Computed values

InCu<sub>2</sub>BSe<sub>4</sub> in I-4, No. 82, (101) slab
functional: HSE06, as a correction to r2SCAN+rVV10
ionisation potential at the HSE06 level: 5.71 eV
hybrid-functional (HSE06) electron affinity at the most stable facet: 3.78 eV

Ca2MoO4 in Pbca, (010) surface, against: GaN
functional: HSE06, as a correction to r2SCAN
ionisation potential at the HSE06 level: 4.20 eV
electron affinity χ calculated with HSE06: 2.47 eV

AlSiO3 in P-31m, (10-10) surface
functional: HSE06, as a correction to r2SCAN+rVV10
ionisation potential at the HSE06 level: 6.86 eV
electron affinity χ calculated with HSE06: 0.02 eV

LaKTe<sub>2</sub> in R-3m, No. 166, (10-14) slab
functional: HSE06, as a correction to r2SCAN+rVV10
ionisation potential at the HSE06 level: 5.04 eV
hybrid-functional (HSE06) electron affinity at the most stable facet: 2.96 eV

Ga<sub>4</sub>HgSb<sub>4</sub>Te in Pmn2<sub>1</sub>, No. 31, (010) slab
functional: HSE06, as a correction to r2SCAN+rVV10
ionisation potential at the HSE06 level: 4.76 eV
hybrid-functional (HSE06) electron affinity at the most stable facet: 3.94 eV

ZnZrNb2O8 in C2/c, (010) surface
functional: HSE06, as a correction to r2SCAN+rVV10
ionisation potential at the HSE06 level: 8.50 eV
hybrid-functional (HSE06) electron affinity at the most stable facet: 3.64 eV

OsHo<sub>6</sub>O<sub>12</sub> in R-3, No. 148, (0001) slab
functional: HSE06, as a correction to r2SCAN+rVV10
remark: 4f levels left out
ionisation potential at the HSE06 level: 5.79 eV
electron affinity χ calculated with HSE06: 4.44 eV

HgCu<sub>2</sub>SiSeS<sub>3</sub> in Cm, No. 8, (110) slab
functional: HSE06, as a correction to r2SCAN+rVV10
remark: about 0.4 eV more on a face of like energy; a learned potential puts a cut that couldn't be used 0.12 J/m² lower
ionisation potential at the HSE06 level: 5.53 eV
electron affinity χ calculated with HSE06: 4.11 eV

chalcopyrite AgGaSe2 in I-42d, (110) surface
functional: HSE06, as a correction to r2SCAN+rVV10
ionisation potential at the HSE06 level: 6.01 eV
electron affinity χ calculated with HSE06: 4.58 eV

In2GeTe in I-42d, (110) surface
functional: HSE06, as a correction to r2SCAN+rVV10
ionisation potential at the HSE06 level: 4.91 eV
hybrid-functional (HSE06) electron affinity at the most stable facet: 4.42 eV

La<sub>4</sub>O<sub>4</sub>Se<sub>3</sub> in Amm2, No. 38, (100) slab
functional: HSE06, as a correction to r2SCAN+rVV10
remark: a learned potential puts a cut that couldn't be used 0.14 J/m² lower
ionisation potential at the HSE06 level: 4.80 eV
electron affinity χ calculated with HSE06: 2.82 eV

Sc<sub>2</sub>TeO<sub>6</sub> (scandium tellurate) in P321, No. 150, (03-32) slab
functional: HSE06, as a correction to r2SCAN+rVV10
remark: about 0.4 eV more on a face of like energy
ionisation potential at the HSE06 level: 8.36 eV
electron affinity χ calculated with HSE06: 3.38 eV

SrZnO<sub>2</sub> (strontium zinc oxide) in Pnma, No. 62, (001) slab
functional: HSE06, as a correction to r2SCAN+rVV10
ionisation potential at the HSE06 level: 6.43 eV
electron affinity χ calculated with HSE06: 2.53 eV

LaGaO3 in Pm-3m, (110) surface
functional: HSE06, as a correction to r2SCAN
remark: the crystal distorts in a learned potential
ionisation potential at the HSE06 level: 7.38 eV
electron affinity χ calculated with HSE06: 2.65 eV

SnZrO<sub>3</sub> in Pbam, No. 55, (001) slab, against: GaAs
functional: HSE06, as a correction to r2SCAN
ionisation potential at the HSE06 level: 5.12 eV
electron affinity χ calculated with HSE06: 1.92 eV

V<sub>2</sub>AgTlO<sub>6</sub> in C2/c, No. 15, (100) slab, against: SiC
functional: HSE06, as a correction to r2SCAN
remark: about 2.0 eV more on a face of like energy
ionisation potential at the HSE06 level: 6.54 eV
electron affinity χ calculated with HSE06: 2.64 eV